Relaxed structures from a DFT study of these cases:
- an As vacancy with added S near the interface of Al2O3 on cation-terminated In0.5Ga0.5As(001)
- an As vacancy near the interface of Al2O3 on cation-terminated In0.5Ga0.5As(001)

They can include metastable forms and reference structures, such as a clean host or a free molecule. Learned potentials proposed many of the starting structures, and made any amorphous part.

A periodic cell (Al58As47Ga28H2In28O98S, charge -1), relaxed in HSE06:
262
Lattice="11.849 0 0 0 11.7451 0 0.4268 0.5867 31.418" pbc="T T T"
In 6.501 5.652 0.025
In 0.497 0.125 0.072
Ga 9.082 3.149 0.074
O 7.856 10.596 0.126
Ga 2.664 3.321 0.237
In 11.425 6.615 0.272
In 6.141 0.071 0.469
Ga 2.917 9.181 0.837
Ga 8.962 9.282 0.833
As 4.399 4.739 1.527
As 7.657 1.822 1.66
As 10.265 4.714 1.654
As 1.694 1.682 1.834
As 1.551 7.482 1.824
As 7.533 7.472 1.752
As 10.556 10.781 1.869
As 4.438 10.628 2.011
In 0.057 3.229 3.127
In 5.945 3.277 3.091
Ga 9.039 0.374 3.223
Ga 3.117 6.093 3.189
Ga 8.9 6.083 3.243
In 6.013 8.969 3.297
In 0.091 9.128 3.315
Ga 3.024 0.351 3.4
As 1.706 4.639 4.634
As 7.653 10.547 4.627
As 4.487 1.801 4.721
As 10.335 1.839 4.718
As 7.54 4.639 4.699
As 4.358 7.589 4.738
As 10.318 7.58 4.674
As 1.697 10.551 4.794
In 6.058 0.25 6.142
In 0.117 6.133 6.116
Ga 8.978 9.081 6.142
In 11.91 0.313 6.178
Ga 3.062 3.218 6.168
Ga 8.947 3.233 6.191
In 6 6.139 6.187
Ga 3.044 9.079 6.233
As 7.613 1.732 7.644
As 1.695 1.751 7.639
As 10.358 4.692 7.613
As 1.664 7.598 7.647
As 7.603 7.634 7.627
As 10.332 10.548 7.623
As 4.447 10.551 7.634
As 4.416 4.668 7.652
Ga 3.059 0.258 9.1
Ga 8.983 0.269 9.113
In 6.024 3.204 9.125
In 11.937 3.217 9.109
Ga 3.046 6.133 9.102
Ga 9.001 6.165 9.08
In 6.01 9.083 9.134
In 11.909 9.073 9.11
As 7.65 4.698 10.549
As 4.431 1.717 10.567
As 10.362 1.735 10.575
As 1.674 4.697 10.575
As 4.417 7.574 10.568
As 10.352 7.587 10.598
As 1.667 10.535 10.557
As 7.618 10.549 10.579
Ga 3.049 3.2 11.994
Ga 9.027 3.25 12.039
In 6.063 6.151 12.048
Ga 2.996 9.008 12.01
Ga 8.963 9.059 12.047
In 6.06 0.296 12.066
In 11.941 0.256 12.066
In 11.965 6.148 12.111
As 4.48 4.607 13.438
As 4.389 10.496 13.364
As 1.68 1.785 13.485
As 7.654 1.824 13.495
As 10.339 10.502 13.489
As 10.387 4.677 13.594
As 1.67 7.612 13.621
As 7.618 7.611 13.555
Ga 3.063 11.971 14.804
Ga 8.997 0.283 14.901
Ga 3.158 6.046 14.911
In 5.925 9.1 14.925
In 6.016 3.206 15.037
In 11.944 3.16 15.097
Ga 9.039 6.187 15.077
In 11.806 9.041 15.124
As 4.57 1.433 16.321
S 2.007 4.498 16.317
As 1.693 10.612 16.293
As 7.366 10.819 16.273
As 4.471 7.485 16.401
As 10.419 1.539 16.538
As 7.701 4.576 16.519
As 10.326 7.571 16.683
Ga 8.687 9.185 17.427
Ga 3.144 2.81 17.633
Ga 2.851 8.864 17.617
In 6.441 6.461 17.796
In 11.536 5.107 17.897
In 0.514 0.401 18.046
Ga 8.863 2.796 17.995
O 1.402 7.851 18.068
In 6.109 0.369 18.325
O 7.34 8.214 18.391
O 1.632 2.148 18.562
O 7.853 1.484 18.938
O 4.355 3.335 18.944
O 3.388 9.879 18.97
H 9.594 3.673 19.065
O 8.775 10.181 19.09
O 3.522 6.057 19.482
O 4.36 0.731 19.607
Al 0.839 8.193 19.626
O 0.796 4.605 19.792
Al 4.659 4.832 19.778
O 6.176 5.788 19.791
Al 7.304 9.327 19.781
O 5.958 10.441 19.816
O 11.295 9.219 19.861
O 11.698 11.678 19.951
Al 1.22 2.946 20.093
Al 10.175 10.636 20.114
Al 4.184 10.787 20.151
Al 4.423 2.24 20.595
O 11.794 7.023 20.669
Al 8.059 1.479 20.755
O 11.525 2.468 20.819
O 2.204 8.287 20.822
O 6.32 2.206 20.917
Al 3.173 6.852 20.932
O 9.627 0.511 21.089
O 2.666 2.915 21.106
Al 0.534 5.515 21.233
O 7.227 8.211 21.205
Al 6.248 6.707 21.336
O 4.814 4.028 21.373
O 8.62 3.107 21.498
Al 10.905 8.411 21.466
O 9.508 9.659 21.503
Al 11.48 0.801 21.583
O 3.238 10.608 21.766
Al 10.355 3.276 21.928
Al 6.764 3.697 21.906
O 2.211 5.681 21.952
O 4.606 6.974 21.959
O 7.417 11.964 21.961
O 4.357 1.17 22.191
O 10.993 4.924 22.196
Al 2.149 9.251 22.326
O 1.287 0.923 22.379
Al 3.126 4.103 22.416
O 6.979 5.452 22.362
O 9.831 7.431 22.524
O 0.334 9.099 22.532
Al 6.038 1.105 22.616
Al 8.429 8.601 22.556
Al 9.035 11.472 22.789
Al 2.906 12.075 22.822
O 10.91 11.47 23.02
O 11.061 2.382 23.279
O 6.582 2.714 23.36
Al 10.313 6.029 23.454
O 2.87 8.114 23.541
O 1.645 3.774 23.584
O 4.195 4.79 23.673
Al 3.821 6.59 23.738
O 8.545 9.993 23.733
Al 1.074 2.08 23.765
Al 11.869 10.282 23.826
O 7.571 7.716 23.889
O 8.911 1.164 23.951
Al 7.336 5.996 24.036
O 1.845 10.378 24.022
O 8.994 5.2 24.248
O 2.83 1.308 24.348
O 6.225 0.487 24.393
O 11.769 6.378 24.418
Al 7.408 1.783 24.578
Al 1.209 5.125 24.704
O 5.245 6.827 24.75
Al 10.354 1.716 24.902
Al 2.427 8.992 25.011
Al 8.181 8.967 25.142
O 12.131 1.478 25.227
Al 5.052 4.751 25.233
O 2.65 5.961 25.227
O 11.057 9.601 25.233
O 6.824 4.835 25.254
O 6.368 9.586 25.437
O 9.492 7.612 25.568
Al 8.561 4.169 25.722
Al 11.42 7.802 25.679
O 10.263 3.388 25.805
Al 3.722 1.522 25.867
Al 5.409 8.184 25.886
Al 6.113 11.274 25.875
O 7.866 2.543 26.044
O 4.624 3.105 25.959
O 1.274 8.343 26.153
O 3.738 8.8 26.156
O 9.785 0.539 26.301
O 1.053 4.341 26.296
O 4.617 11.884 26.553
O 8.623 9.739 26.716
Al 10.316 10.542 26.692
Al 0.774 1.085 26.832
O 4.539 5.417 26.912
Al 2.635 5.149 26.995
O 11.164 6.611 27.044
O 2.424 1.531 27.117
Al 11.451 3.697 27.091
Al 9.4 6.691 27.059
O 6.594 7.511 27.082
O 12.125 11.216 27.06
O 6.981 12.091 27.236
O 8.736 5.088 27.257
Al 8.489 1.33 27.378
Al 2.623 8.148 27.539
Al 4.859 3.722 27.719
O 11.588 2.102 27.877
O 1.945 6.507 27.954
Al 7.663 8.873 28.045
Al 5.61 6.378 28.117
O 3.108 3.86 28.2
O 10.859 9.485 28.208
Al 12.141 6.247 28.432
O 4.19 7.632 28.36
Al 5.44 12.191 28.357
O 4.926 2.162 28.476
O 8.757 2.721 28.525
O 6.267 4.667 28.466
O 8.888 7.496 28.477
O 6.113 9.737 28.48
Al 0.401 10.444 28.602
Al 3.098 2.006 28.748
Al 8.002 4.269 28.716
O 11.782 4.535 28.68
O 1.997 9.572 28.654
O 9.258 12.115 28.856
O 3.741 11.951 29.143
Al 10.63 1.404 29.236
Al 5.209 8.596 29.419
Al 10.024 8.508 29.454
O 8.488 9.549 29.513
O 11.477 7.219 29.675
Al 3.055 10.514 29.739
O 11.798 11.786 29.723
O 6.161 7.129 29.757
Al 8.074 11.197 29.776
O 6.527 12.083 29.843
O 1.736 2.161 29.915
Al 0.651 3.563 30.012
O 8.307 4.78 30.442
O 10.898 2.704 30.55
O 4.188 9.406 30.569
H 4.137 3.27 30.683
O 1.496 4.663 31.074
O 10.454 8.803 31.187
O 2.162 10.803 31.226

A periodic cell (Al58As47Ga28H2In28O98S, charge -1), relaxed in HSE06:
262
Lattice="11.849 0 0 0 11.7451 0 0.4268 0.5867 31.418" pbc="T T T"
In 6.501 5.664 0.026
In 0.504 0.132 0.079
Ga 9.08 3.157 0.073
O 7.852 10.601 0.135
Ga 2.668 3.332 0.241
In 11.424 6.623 0.273
In 6.137 0.079 0.477
Ga 2.918 9.185 0.836
Ga 8.962 9.289 0.837
As 4.401 4.748 1.525
As 7.656 1.831 1.657
As 10.262 4.721 1.651
As 1.698 1.69 1.835
As 1.55 7.489 1.819
As 7.532 7.478 1.751
As 10.558 10.789 1.866
As 4.433 10.632 2.011
In 0.054 3.235 3.119
In 5.943 3.283 3.087
Ga 9.038 0.381 3.215
Ga 3.113 6.098 3.182
Ga 8.897 6.087 3.241
In 6.009 8.973 3.292
In 0.089 9.134 3.311
Ga 3.022 0.355 3.401
As 1.702 4.645 4.622
As 7.653 10.552 4.612
As 4.485 1.806 4.715
As 10.332 1.846 4.708
As 7.536 4.644 4.694
As 4.352 7.593 4.729
As 10.316 7.585 4.666
As 1.692 10.555 4.792
In 6.06 0.251 6.127
In 0.113 6.135 6.104
Ga 8.973 9.086 6.129
In 11.904 0.32 6.17
Ga 3.054 3.224 6.155
Ga 8.944 3.237 6.182
In 5.991 6.143 6.179
Ga 3.04 9.079 6.225
As 7.612 1.731 7.63
As 1.685 1.763 7.625
As 4.405 4.67 7.639
As 10.355 4.696 7.601
As 1.66 7.594 7.635
As 7.594 7.642 7.611
As 4.449 10.553 7.615
As 10.323 10.554 7.609
Ga 3.061 0.268 9.066
Ga 8.978 0.271 9.105
In 6.016 3.2 9.1
In 11.927 3.223 9.105
Ga 3.036 6.127 9.096
Ga 8.989 6.169 9.057
In 6.002 9.085 9.124
In 11.9 9.073 9.084
As 4.431 1.713 10.544
As 7.639 4.693 10.515
As 1.671 10.543 10.504
As 10.351 1.738 10.57
As 1.667 4.692 10.576
As 4.414 7.567 10.552
As 10.335 7.597 10.567
As 7.604 10.558 10.57
In 11.969 0.26 12.026
Ga 3.06 3.188 11.984
Ga 8.994 3.249 12.023
In 6.054 6.125 12.027
Ga 2.983 9.02 11.961
Ga 8.953 9.064 12.026
In 6.051 0.306 12.064
In 11.934 6.156 12.085
As 4.379 10.484 13.341
As 4.449 4.623 13.433
As 10.351 10.523 13.437
As 1.703 1.759 13.473
As 7.609 1.852 13.512
As 7.616 7.591 13.522
As 10.353 4.673 13.552
As 1.634 7.663 13.551
Ga 9.049 0.329 14.839
Ga 3.038 11.908 14.812
Ga 3.024 6.05 14.852
In 5.892 9.043 14.878
In 12.003 3.234 15.02
In 5.966 3.26 15.079
Ga 9.027 6.174 15.058
In 11.773 9.045 15.088
As 7.526 10.67 16.134
S 1.953 4.542 16.18
As 4.646 1.318 16.307
As 4.409 7.465 16.347
As 1.635 10.608 16.315
As 10.417 1.639 16.48
As 7.672 4.61 16.539
As 10.373 7.503 16.664
Ga 8.729 9.082 17.459
Ga 2.829 8.853 17.594
In 6.355 6.479 17.797
In 11.665 5.075 17.875
In 0.386 0.425 18.019
Ga 8.873 2.852 17.999
O 1.4 7.827 18.077
In 6.398 11.963 18.105
Ga 3.43 1.977 18.193
O 7.279 8.237 18.392
O 1.637 2.021 18.675
O 7.892 1.481 18.929
O 3.461 9.845 18.926
O 4.454 3.243 19.058
H 9.566 3.691 19.108
O 8.749 10.175 19.083
O 3.529 6.003 19.504
O 4.083 0.816 19.614
Al 0.825 8.166 19.627
O 0.843 4.577 19.838
Al 4.673 4.785 19.805
O 6.17 5.784 19.798
O 11.27 9.185 19.849
Al 7.254 9.361 19.776
O 5.959 10.582 19.757
O 11.67 11.644 19.944
Al 10.158 10.612 20.116
Al 4.14 10.839 20.101
Al 1.24 2.921 20.151
Al 4.46 2.253 20.722
O 11.801 7.008 20.692
Al 8.056 1.458 20.759
O 11.52 2.452 20.835
O 2.209 8.274 20.802
Al 3.178 6.835 20.931
O 6.327 2.163 20.953
O 9.621 0.5 21.09
O 2.688 2.92 21.177
O 7.185 8.248 21.203
Al 0.543 5.501 21.255
Al 6.244 6.705 21.34
O 4.851 4.025 21.436
O 8.615 3.091 21.512
Al 10.9 8.397 21.47
O 9.507 9.648 21.506
Al 11.476 0.779 21.567
O 3.217 10.607 21.726
Al 10.352 3.267 21.941
Al 6.777 3.685 21.932
O 2.216 5.694 21.987
O 4.605 6.973 21.966
O 7.43 11.928 21.973
O 4.389 1.099 22.213
O 10.99 4.917 22.205
Al 2.153 9.243 22.3
O 1.282 0.923 22.377
O 6.995 5.455 22.364
Al 3.118 4.123 22.464
O 9.817 7.425 22.521
O 0.339 9.101 22.525
Al 8.418 8.606 22.555
Al 6.067 1.068 22.653
Al 9.043 11.469 22.801
Al 2.891 12.048 22.835
O 10.913 11.468 23.013
O 11.06 2.397 23.302
O 6.59 2.698 23.382
Al 10.313 6.027 23.454
O 2.872 8.131 23.537
O 1.635 3.785 23.608
O 4.191 4.804 23.704
O 8.553 9.989 23.738
Al 1.069 2.085 23.766
Al 3.814 6.604 23.75
Al 11.878 10.288 23.819
O 7.564 7.72 23.887
O 8.921 1.162 23.964
Al 7.348 5.999 24.037
O 1.86 10.402 24.004
O 2.835 1.319 24.343
O 8.999 5.202 24.257
O 6.253 0.474 24.417
O 11.764 6.39 24.419
Al 7.423 1.78 24.603
Al 1.201 5.141 24.721
O 5.237 6.84 24.764
Al 10.36 1.727 24.917
Al 2.433 9.012 25.004
Al 8.181 8.97 25.145
O 12.136 1.476 25.232
O 2.639 5.984 25.238
O 11.064 9.613 25.228
Al 5.06 4.769 25.25
O 6.83 4.847 25.261
O 6.372 9.589 25.445
O 9.491 7.622 25.569
Al 8.566 4.178 25.735
Al 11.422 7.815 25.678
O 10.267 3.397 25.82
Al 3.726 1.534 25.868
Al 5.407 8.194 25.899
Al 6.122 11.273 25.901
O 4.63 3.116 25.968
O 7.874 2.554 26.059
O 1.277 8.362 26.145
O 3.739 8.825 26.154
O 9.788 0.551 26.316
O 1.052 4.357 26.312
O 4.624 11.899 26.559
O 8.627 9.751 26.716
Al 10.32 10.552 26.692
Al 0.779 1.094 26.838
O 4.538 5.429 26.921
Al 2.635 5.164 27.003
O 11.167 6.627 27.045
O 2.429 1.543 27.119
Al 11.453 3.707 27.106
Al 9.403 6.704 27.063
O 6.601 7.518 27.086
O 12.131 11.224 27.062
O 8.74 5.102 27.264
O 6.987 12.102 27.254
Al 8.495 1.344 27.398
Al 2.624 8.164 27.533
Al 4.859 3.733 27.728
O 11.593 2.11 27.885
O 1.946 6.525 27.958
Al 7.666 8.885 28.046
Al 5.613 6.39 28.122
O 3.107 3.873 28.206
O 10.86 9.496 28.208
O 4.195 7.648 28.349
Al 12.142 6.26 28.435
Al 5.441 12.207 28.368
O 4.927 2.176 28.487
O 8.751 2.737 28.536
O 6.268 4.68 28.471
O 8.89 7.509 28.481
O 6.114 9.748 28.474
Al 0.405 10.45 28.604
Al 8.002 4.285 28.723
O 11.781 4.549 28.691
O 2.001 9.582 28.652
Al 3.098 2.019 28.753
O 9.262 12.133 28.875
O 3.741 11.964 29.147
Al 10.646 1.407 29.249
Al 5.21 8.609 29.415
Al 10.026 8.521 29.457
O 8.489 9.563 29.513
O 11.479 7.234 29.676
Al 3.056 10.524 29.74
O 11.807 11.79 29.727
O 6.158 7.142 29.76
Al 8.075 11.21 29.785
O 1.735 2.171 29.917
O 6.525 12.09 29.852
Al 0.653 3.575 30.021
O 8.307 4.796 30.446
O 10.903 2.712 30.556
O 4.19 9.416 30.566
H 4.136 3.276 30.683
O 1.5 4.675 31.08
O 10.454 8.813 31.189
O 2.163 10.808 31.226
